Simulation summary

Within r2SCAN meta-GGA, Gd-doped wurtzite Al$_{0.67}$Sc$_{0.33}$N with Gd on 2.08% of cation sites (fully relaxed, single Al$_{31}$Sc$_{16}$GdN$_{48}$ SQS, single domain) (remark: the same calculation in r2SCAN+rVV10 missed its lab check) is found to have a piezoelectric constant d33 of 21.4 pm/V, a piezoelectric constant d31 of -7.8 pm/V, a piezoelectric constant d15 of -2.5 pm/V and a piezoelectric constant d33,f of a clamped film (along c) of 11.65 pm/V. the bimolecular gas-phase exchange GeCl$_{4}$ + BH$_{3}$ → GeHCl$_{3}$ + BH$_{2}$Cl was studied in transition-state theory with Eckart tunneling on CCSD(T)//ωB97X-D3(BJ) (remark: not checked against measurements; its basis overbinds saddles with such heavy atoms, so the barrier is probably too low), where its log10 of the rate constant in cm³ molecule⁻¹ s⁻¹ (100 °C, high-pressure limit) equals -20.7, its log10 of the rate constant in cm³ molecule⁻¹ s⁻¹ (200 °C, high-pressure limit) equals -19.0, its log10 of the rate constant in cm³ molecule⁻¹ s⁻¹ (300 °C, high-pressure limit) equals -17.9 and its log10 of the rate constant in cm³ molecule⁻¹ s⁻¹ (400 °C, high-pressure limit) equals -17.1. Within r2SCAN meta-GGA, an O atom (bonded to 2 Ga and 1 Zn; 3.43 Å from the defect) at an O vacancy (charge +2; the missing O was bonded to 2 Ga and 1 Zn; nearest metals Ga at 2.3 Å, Ga at 2.8 Å, Zn at 3.4 Å and In at 4.0 Å) in reduced-density amorphous InGaZnO$_{4}$ (ρ = 5.24 g cm⁻³) (remark: not checked against measurements; a learned potential made the glass; without the cell's charged background, about 0.2 eV higher per unit of positive charge; with the core hole its sign may differ) is found to have an initial-state O 1s binding-energy shift (relative to its element's mean in the defect-free film) of 0.57 eV and an initial-state O 1s binding-energy shift (relative to the same atom without the defect) of 0.59 eV. Within LAK on r²SCAN geometries, a Zn atom (bonded to 4 O; 3.29 Å from the defect) at an O vacancy (charge 0; the missing O was bonded to 3 Ga; nearest metals Ga at 1.4 Å, Ga at 1.6 Å, Ga at 3.3 Å, Zn at 3.3 Å and Zn at 3.3 Å) in amorphous oxide with a metal composition of In:Ga:Zn = 1:3:2 (remark: such values missed their lab check; a learned potential made the glass; the sign means little, as η is near 1) is found to have a quadrupole coupling C_Q of ⁶⁷Zn of 24.4 MHz.